DFT results

Formula; Space group; Case; Functional; Remark; Result; observed
Ag₂HgSI₂; #36; -; r2SCAN; -; calculated band gap 1.64 eV; -
PtSSe; #12; sheet, number of layers: 1; r2SCAN+D3(BJ); -; electron affinity 4.51 eV; -
GaP; P42/mnm; (001) surface, 7.7 Å film; SCAN+rVV10; -; ionization energy 5.75 eV; GaP (F-43m): ionisation energy = 5.86 eV
Zn₂ScAs₂; #164; -; SG4; -; density of states within about 0.4 eV of the Fermi level 0.423 states/eV per atom; -
Ba₆PtS₅; #12; neutral sulfur monovacancy (V_{S}) (site 3 of 3), 36-atom simulation cell; DSH; -; calculated widest gap near the Fermi level 2.773 eV; -
6H-ZnS; P63mc; Ge substituting for S (site 1 of 3), 1 in 24; optPBE-vdW; doubtful: the moment doesn't fit the electron count, so bands are partly filled on this k-mesh; "calculated widest gap near the Fermi level 0.677 eV; calculated gap between filled and empty levels 0.000 eV"; undoped ZnS (6H, P63mc): band gap = 3.84 eV
Ti5Sb3; -; (101) film, about 7 Å thick, with Nb for the outermost Ti; PBEsol; -; calculated band gap 0.00 eV; -
MgZn3SSe3; P3m1; (11-20) surface, 6.0 Å film; r2SCAN+SOC; doubtful: it includes the strain energy of another functional's geometry; surface energy 0.43 J/m2; -